According to HSE06 hybrid DFT, orthorhombic NiCu2SiSe4 in Fmm2, no. 42 (remark: doubtful: it includes the strain energy of another functional's geometry) has a formation energy from the elements of -0.41 eV per atom.